First-principles data

According to r²SCAN, the (201) facet of monoclinic Ga2O3 (space group #9) has a γ_surf of 0.94 J/m^2.